Computed values

r²SCAN gives the point defect $\mathrm{Sb_{Ge}}$ in trigonal GeSi$_{4}$C (space group P3m1) (sublattice concentration 1/4) a density of states within about 0.4 eV of the Fermi energy of 0.114 states/eV per atom.
GGA-PBE predicts that cubic zirconium(III) nitride has a density of states within about 0.2 eV of the Fermi energy of 0.327 states/eV per atom and a mean Fermi velocity ⟨v$_{F}$⟩ of 10.32 10⁵ m/s.
RPBE gives the monoclinic Zn$_{6}$TeS$_{2}$Se$_{3}$(100) surface (space group C2) (t$_{film}$ = 17.9 Å) a calculated VBM–CBM gap of 1.8 eV.
PBE0@PBE predicts that a neutral Se vacancy in a sheet of CdSbSe3 (30-atom cell) has a calculated widest gap in the density of states around E$_{F}$ of 2.356 eV and a calculated HOMO-LUMO gap of 2.356 eV.
HSE06@PBE predicts that Cs4TlIn3I8 (space group P-3m1) has a calculated VBM–CBM gap of 3.1 eV.
GGA-PBEsol predicts that C substituting for N (site 4 of 4) in Hf7ZrN8 (space group P-6m2) (4.17% C) has a density of states within about 0.4 eV of the Fermi energy of 0.241 states/eV per atom.
GGA-PBE gives the point defect $\mathrm{Si_{i}}^{×}$ in trigonal Zr$_{3}$Cu$_{4}$Si$_{2}$ (space group P31m) (27 atoms per supercell) a density of states within about 0.4 eV of the Fermi energy of 0.400 states/eV per atom.
r²SCAN gives cubic ScIn$_{3}$N$_{4}$ (space group Pm$\bar{3}$m) a mean atomic volume of 12 Å^3/atom.
GGA-PBE gives a nanosheet of monoclinic Sn$_{4}$SeS$_{3}$ (space group Pm) (layer count 2) an effective mass of electrons of 0.18 m_e.
LDA predicts that hexagonal Zr$_{5}$Ge$_{3}$ (space group P6$_{3}$/mcm) has a density of states within about 0.4 eV of the Fermi energy of 0.511 states/eV per atom.
LDA gives Zr3Te2S (space group R32) (remark: doubtful: it includes the strain energy of another functional's geometry) a ΔE$_{mix}$ vs. P$\bar{6}$m2 ZrTe and P$\bar{6}$m2 ZrS of 119.5 meV atom⁻¹.
GGA-PBEsol gives the (10-11) surface of Ti3O2 (space group R-3c) (6.3 Å film) a WF of 3.0 eV.
Experimentally, TiO2 (anatase, I41/amd) has an ionisation energy of 7.3 eV (valence band maximum relative to vacuum). revPBE predicts that a (010) slab of orthorhombic titanium(IV) oxide (TiO$_{2}$) (space group Pnma) (t$_{film}$ = 5.6 Å) has an ionization potential (IP) of 7.6 eV.
GGA-PBE predicts that the orthorhombic Ta$_{2}$NbC$_{3}$(001) surface (space group Immm) (t$_{film}$ = 4.8 Å) has an average distance from each atom to its closest neighbor of 2.186 Å, a slab thickness d between the centres of the outermost atoms of 3.200 Å and a closest atom–atom distance of 2.127 Å.
GGA-PBEsol predicts that the point defect $\mathrm{Co_{Fe}}^{×}$ (next to 8 Co and 4 Ni) in tetragonal Fe$_{2}$Co$_{3}$Ni$_{3}$ (space group P4mm) (32 atoms per supercell) has a mean outward NN displacement Δr around the defect of -0.013 Å and a maximum host-atom displacement of 0.019 Å.
RPBE gives the point defect $\mathrm{N_{O}}$ (4-fold site) in rhombohedral Pt$_{3}$PO$_{4}$F$_{3}$ (space group R3) (N doping level: 25%) a net spin magnetisation per cell of 1 μB and a highest spin magnetic moment among all atomic sites of 0.248 μB.
GGA-PBEsol predicts that a (001) slab of chlorargyrite (silver monochloride) (t$_{film}$ = 10.9 Å) has a γ$_{surf}$ of 0.2 J m-2.
LAK predicts that ScAl2Ru3 (space group P-3m1) (remark: doubtful: it includes the strain energy of another functional's geometry) has a ΔE$_{mix}$ vs. Pm$\bar{3}$m ScRu and Pm$\bar{3}$m AlRu of 10.00 meV atom⁻¹.
When ZnS (phase not stated) is measured, the electron affinity is 3.9 eV (300 K). GGA-PBE gives the wurtzite zinc(II) sulfide(10$\bar{1}$0) surface (t$_{film}$ = 13.3 Å) an electron affinity (EA) of 3.8 eV.
HSE06@PBE gives rhombohedral InAlO$_{3}$ (space group R3c) a calculated VBM–CBM gap of 4.0 eV.
PET-OMAD-S (machine-learned potential) gives the rhombohedral HfZrCN(11$\bar{2}$0) surface (space group R3m) (t$_{film}$ = 4.9 Å) a γ$_{surf}$ of 3.5 J m-2.
HSE06@PBE predicts that a nanosheet of monoclinic Mo$_{2}$SSe$_{3}$ (space group P2$_{1}$/m) (layer count 2) has an ionization potential (IP) of 5.5 eV.
PBE+D3(BJ) predicts that hexagonal Ga$_{2}$TeSe (space group P$\bar{6}$m2) has an arithmetic mean of the Voigt and Reuss shear moduli of 17.53 GPa, a polycrystalline Young's modulus (Hill) of 43.67 GPa, an elastic stiffness c11 of 80.25 GPa, an elastic stiffness c12 of 20.54 GPa, an elastic stiffness c13 of 10.28 GPa and an elastic stiffness c33 of 36.61 GPa.
In experiments on K2NiF4 (I4/mmm), a = 4.006, c = 13.076 Å (K2NiF4 type, 298 K). GGA-PBE gives Ruddlesden–Popper dipotassium nickel tetrafluoride a lattice constant a of 4.065 Å and a c-axis lattice parameter of 13.23 Å.